Calculated properties

We ran harmonic transition-state theory on r²SCAN+rVV10//rev-vdW-DF2 on the loss of one H atom from adsorbed CH2CH2OH to the Ru(0001) surface, leaving CH2CHOH* and H* (remark: the same calculation in rev-vdW-DF2 missed its lab check on barriers) and found that its log10 of the forward rate constant in s⁻¹ (200 °C) is 9.8, its log10 of the forward rate constant in s⁻¹ (300 °C) is 10.3, its log10 of the forward rate constant in s⁻¹ (400 °C) is 10.7 and its log10 of the backward rate constant in s⁻¹ (300 °C, per site at unit coverages) is 5.3.

When the reaction MoCl4* → MoCl3* + Cl* on Mo(321) is calculated with harmonic transition-state theory on rev-vdW-DF2 (remark: this method missed its lab check on barriers; it probably has a faster way to split; a reactant or product has no intact minimum; further bonds break past the saddle), the log10 of the forward rate constant in s⁻¹ (200 °C) is 11.8, the log10 of the forward rate constant in s⁻¹ (300 °C) is 11.9, the log10 of the forward rate constant in s⁻¹ (400 °C) is 12.0 and the log10 of the reaction probability per collision from the gas (300 °C) is 0.0.